formula; system; method; remark; result
amorphous Al2O3 with fluorine, reconstructed; recoil ejection of O from the surface, kick along the outward normal to the O atom, which has 2 O-Al bonds to the surface and lies 2.28 Å below the highest atom, 1.11 nm² cell at 0 K, one trajectory after a recoil of 10.96 eV; r2SCAN molecular dynamics; a learned potential made the glass; "mag. moment on the O (atomic spheres, 4.78 fs) 0.00 μB; mag. moment on the O (atomic spheres, 10.21 fs) 0.00 μB; mag. moment on the O (atomic spheres, 15.92 fs) 0.00 μB; mag. moment on the O (atomic spheres, 25.48 fs) 1.20 μB; mag. moment on the O (atomic spheres, 38.09 fs) 1.34 μB; mag. moment on the O (atomic spheres, 57.62 fs) 1.46 μB"
fluorinated C-type Y2O3(111) with 3.1 bridging F per nm²; recoil ejection of O from the surface, kick along the outward normal to the O atom, which has 3 O-Y bonds to the surface and lies 0.55 Å below the highest atom, 1.94 nm² cell at 0 K, one trajectory after a recoil of 10.79 eV; r2SCAN molecular dynamics; -; "mag. moment on the O (atomic spheres, 48.38 fs) 1.07 μB; mag. moment on the O (atomic spheres, 59.63 fs) 1.14 μB; mag. moment on the O (atomic spheres, 71.72 fs) 1.17 μB"